compound; space group; case; theory; remark; log10 of the solubility in I atoms per host atom (100 °C); log10 of the solubility in I atoms per host atom (400 °C); log10 of the solubility in I atoms per host atom (800 °C)
RuAl; Pm-3m; point defect I_i, I on the Al site with the host atom pushed off it, p(I2) = 1 bar, assuming no compound formation; r2SCAN; "not checked against measurements; the lowest interstitial has a host atom off its site, which may take a high barrier to reach; the small cell strains the interstitial, raising its energy"; -117.1; -66.7; -43.3
Ni2Al3; P-3m1; interstitial I, I takes a site of Al and pushes that atom out, under 1 bar each of HI and H2, if no compound forms; PBEsol on rescaled r2SCAN geometries; "not checked against measurements; the lowest interstitial has a host atom off its site, which may take a high barrier to reach; in the undisturbed crystal it would dissolve less, bind to vacancies much more strongly and perhaps move faster"; -57.1; -33.8; -22.8